Calculated properties

r2SCAN+rVV10 run on B-substituted GaN in the layered hexagonal phase, kept flat, with B at 6.25% cation-site occupancy, unstressed, disorder represented by a single Ga45B3N48 quasirandom cell (remark: not checked against measurements) finished: unit-cell edge length a = 3.229 angstrom, c-axis length = 4.895 angstrom
r2SCAN+rVV10 run on a single Rh adatom on Rh(111) with Ag in a quarter of its top layer (remark: this method missed its lab check on metal adatoms; functionals disagree on its spin; the slab's magnetism may be an artefact; the added element's arrangement is assumed) finished: adatom adsorption energy, E_ads = E(slab+atom) − E(slab) − E(atom) = -4.339 eV
HISS run on alpha-quartz SiO2, oxygen–hydrogen defect pair (O(i)–H(i)), total magnetic moment 0 μB for q = +1 and 1 μB for q = 0, metastable configuration at q = 0 (remark: this method missed its lab check) finished: (+1/0) CTL above the VBM = 2.90 eV, (+1/0) CTL below the CBM = 6.07 eV
RPBE//r2SCAN+rVV10 run on GaN(000-1)-(2×2)-Ga_ad, clean surface, neutral Mg atom on Ga's site, slab model with a 1.05 nm² lateral cell (remark: r2SCAN+rVV10 missed its lab check; may include the trapping of the dopant's carrier; the polar slab has an unscreened field) finished: segregation energy from the sixth atomic layer to an adatom's place (negative if favourable) = -1.84 eV, subsurface segregation energy from layer 6 to layer 2, negative if favored = -1.18 eV, E(layer 4) − E(layer 6) = -0.10 eV